First-principles data

According to HISS, Ra4SO3 (C2/m) has a computed electronic band gap of 2.68 eV.
As measured, WO3 (P21/c) has a band gap of 2.8 eV (n-type). According to HSE06, monoclinic WO3 (P21/c) (-2% uniaxial strain along [100]) (remark: doubtful: the cell isn't fully relaxed) has a computed electronic band gap of 2.99 eV.
At the MS1 level, CoAl₄ (I4/mmm) shows a computed electronic band gap of 0.00 eV.
At the PBEsol level, Y₂SbTe (R3̄m) shows a computed electronic band gap of 0.00 eV.
According to HSE06+D3(BJ), Sr₃Bi₂O₄Te₂ (R3̄m) has a computed electronic band gap of 1.32 eV.
In the lab, ScYO3 (phase not stated) shows a band gap of 5.8 eV (film, co-sputtered on Ge). At the evGW0@PBEsol level, ScYO₃ (R3̄) shows a computed electronic band gap of 6.65 eV.
According to HSE06, anti-Ruddlesden-Popper Ca₄Sb₂O (using the Ca₄Bi₂O cell parameters) has a computed electronic band gap of 1.63 eV.
According to HISS, Nb₂PtAu (Cmmm) has a computed electronic band gap of 0.00 eV.
According to PBE0, SrAl2Se4 (I422) has a computed electronic band gap of 4.70 eV.
At the r²SCAN level, SrAl2S2Se2 (Cccm) shows a computed electronic band gap of 3.97 eV.
According to TPSSh, BaMg₂Sb₂ (C2/c) has a computed electronic band gap of 1.64 eV.
In experiments on unstrained BeO (P63mc), the band gap is 10.6 eV. At the r²SCAN level, wurtzite beryllium oxide (uniaxial strain ∥ [0001]: -2.25%, transverse dimensions constant) shows a computed electronic band gap of 8.69 eV.